First-principles data

Task: estimate the SCAN result for Al<sub>3</sub>BP<sub>4</sub> [R3m].
Answer: conduction-band effective mass 0.36 mₑ

Q: What does r2SCAN meta-GGA give for In<sub>6</sub>TiW [C2/m]?
A: The N(E) within ~0.2 eV of E<sub>F</sub> is 0.480 states/eV per atom.